Simulation summary

At the r2SCAN, against HSE06's band edges level, lithium in an interstitial position in tetragonal ordered Hf<sub>0.5</sub>Zr<sub>0.5</sub>O<sub>2</sub> in No. 115 shows a donor CTL below the CB minimum of 0.56 eV, an acceptor level above the VBM of 5.40 eV and a deepest defect level measured from the nearest band edge of 0.56 eV.
At the HSE06 level, rhombohedral ZnBa<sub>3</sub>O<sub>4</sub> in No. 167 shows a calculated minimum direct energy gap of 3.49 eV, a density of 6.04 g/cm3 and an energy above the lowest-energy combination of other phases of 34 meV/atom.
At the r²SCAN level, the (10-14) surface of ZnTiN2 in R-3m shows an IP of 4.55 eV.
According to r2SCAN+U, PbCeV2O8 in I-4m2 has a shear modulus of 34 GPa and a Young's modulus E of 94 GPa.
At the HSE06 level, spinel Ni<sub>2</sub>GeO<sub>4</sub> shows a calculated minimum direct energy gap of 3.88 eV.
At the PBEsol level, monoclinic Hf<sub>4</sub>BeSr<sub>23</sub>O<sub>32</sub> in No. 8 shows a bulk modulus B<sub>0</sub> of 87 GPa.
According to r²SCAN, rhombohedral CoFe<sub>6</sub> in No. 166 has a density of 8.10 g/cm3, an energy above the lowest-energy combination of other phases of 8 meV/atom, a cohesive energy E<sub>c</sub> of 4.74 eV per atom and a N(E<sub>F</sub>) of 0.60 per eV per atom.
According to r²SCAN, La5V3O7S6 in Pmmn (remark: the magnetic order is undecided) has a net magnetic moment μ of 0.19 μB/atom.
According to r2SCAN+rVV10, the tetragonal BiGa(102) surface in No. 129 has an electron work function of 4.14 eV.
According to HSE06 with spin-orbit coupling, rhombohedral Pb<sub>2</sub>Na<sub>2</sub>S<sub>3</sub> in No. 166 has an E<sub>g</sub>,dir − E<sub>g</sub> (HSE06+SOC) of 0.00 eV.
At the r²SCAN level, monoclinic KHC<sub>5</sub>O<sub>4</sub>S<sub>2</sub> in No. 14 shows a density of 1.89 g/cm3, an energy above the lowest-energy combination of other phases of 189 meV/atom and a cohesive energy E<sub>c</sub> of 5.22 eV per atom.
According to r²SCAN, hexagonal Fe<sub>3</sub>V<sub>2</sub>Ge in No. 194 has a V/N of 12.9 Å³ per atom.
At the r²SCAN level, the tetragonal GaCo<sub>5</sub>Sc<sub>2</sub>B<sub>2</sub>(210) surface in No. 127 shows an E<sub>surf</sub> of 2.56 J/m^2.
At the r²SCAN level, monoclinic CuHf<sub>4</sub>Si<sub>4</sub> in No. 12 shows a net magnetic moment μ of 0.00 μB/atom.
According to r2SCAN+rVV10, rhombohedral BiAlB<sub>2</sub>O<sub>6</sub> in No. 148 has a ΔH<sub>f</sub> of -2.54 eV per atom.
At the r2SCAN+rVV10 level, the tetragonal Al<sub>4</sub>Nb<sub>2</sub>Tm(101) surface in No. 139 shows an E<sub>surf</sub> of 2.07 J/m^2.